Simulation summary

With r²SCAN, we obtain for BaLaRu2Ge2 in No. 99 (remark: metallic, and in good metals electrons carry most of the heat) an electronic heat conductivity λe at 300 K by the Wiedemann–Franz–Lorenz law of 8.8 W/(m·K), a Pugh's ratio B/G of 1.51, a longitudinal wave speed cL of 3.39 km/s, a shear wave velocity of 2.01 km/s, a Debye velocity of 2.22 km/s, a ΘD of 227 K and a κph,min of 0.48 W/(m·K).

With r²SCAN, we obtain for V4AuC2S in P-6m2 (remark: metallic, and in good metals electrons carry most of the heat) an electronic heat conductivity λe at 300 K by the Wiedemann–Franz–Lorenz law of 13 W/(m·K), a Pugh's ratio B/G of 2.19, a longitudinal wave speed cL of 6.39 km/s, a shear wave velocity of 3.40 km/s, a Debye velocity of 3.80 km/s, a ΘD of 497 K and a κph,min of 1.4 W/(m·K).

Calculations on Sc4RuPd3 in P4/mmm with r²SCAN (remark: metallic, and in good metals electrons carry most of the heat) yield an electronic heat conductivity λe at 300 K by the Wiedemann–Franz–Lorenz law of 74 W/(m·K), a Pugh's ratio B/G of 2.62, a longitudinal wave speed cL of 5.20 km/s, a shear wave velocity of 2.61 km/s, a Debye velocity of 2.93 km/s, a ΘD of 337 K and a κph,min of 0.86 W/(m·K).

Calculations on BaPdGe2Si in No. 107 with r²SCAN (remark: metallic, and in good metals electrons carry most of the heat) yield an electronic heat conductivity λe at 300 K by the Wiedemann–Franz–Lorenz law of 34 W/(m·K), a Pugh's ratio B/G of 1.91, a longitudinal wave speed cL of 4.55 km/s, a shear wave velocity of 2.52 km/s, a Debye velocity of 2.81 km/s, a ΘD of 303 K and a κph,min of 0.70 W/(m·K).